amorphous oxide of Ga and Zn in the atomic ratio 5:1, Ga atom (with a share of the trapped electrons; neighbours O at 1.84, 1.89 and 2.04 Å; H at 2.20 Å; nearest metal Ga at 2.39 Å; 1.92 Å from the defect) at an O vacancy holding one H (charge -1; as H on metal; the missing O was bonded to 3 Ga; nearest metals Ga at 1.9 Å, Ga at 2.0 Å, Ga at 2.5 Å, Ga at 2.9 Å and Zn at 3.0 Å)
functional: LAK on r²SCAN geometries
remark: such values missed their lab check; a learned potential made the glass; metals trap two of the electrons; includes a lasting rearrangement of the glass
C_Q (e²qQ/h) of ⁷¹Ga: 40.2 MHz
electric field gradient asymmetry parameter: 0.65